At the DD-PBE0 on HSE06 geometries level, As on Ga's site next to B on Ga's site in zinc-blende GaAs (space group F-43m) (charge +1, spin 1/2, about Cs symmetry) shows a net unpaired spin on all arsenic atoms combined of 0.83 electrons, a net unpaired spin on all boron atoms combined of 0.02 electrons and a net unpaired spin on all gallium atoms combined of 0.14 electrons. At the PBEsol on HSE06 geometries level, an arsenic dopant on a germanium site next to interstitial hydrogen in tetragonal germanium oxide (spin-1/2 center with charge +1 and roughly C1 symmetry) (remark: this charge is never the stable one) shows a net unpaired spin on all arsenic atoms combined of 0.27 electrons, a net unpaired spin on all germanium atoms combined of 0.09 electrons, a net unpaired spin on all hydrogen atoms combined of 0.00 electrons and a net unpaired spin on all oxygen atoms combined of 0.64 electrons. At the PBEsol on HSE06 geometries level, an arsenic dopant on a nitrogen site next to a magnesium dopant on a gallium site in wurtzite gallium(III) nitride (q = 0, S = 1/2, approximately C_3v symmetry) shows a net unpaired spin on all arsenic atoms combined of 0.43 electrons, a net unpaired spin on all gallium atoms combined of 0.08 electrons, a net unpaired spin on all magnesium atoms combined of 0.05 electrons and a net unpaired spin on all nitrogen atoms combined of 0.45 electrons.